Simulation summary

| Formula | Symmetry | System | Theory | Theoretical bandgap energy [eV] |
|---|---|---|---|---|
| trigonal ordered In0.625Ga0.375Se | P3m1, trigonal | -1% uniaxial strain along [11-20] | HSE06@PBE | 1.17 |
| tetragonal Ga3Al2As2Sb3 | I-4m2, tetragonal | - | HSE06 | 0.96 |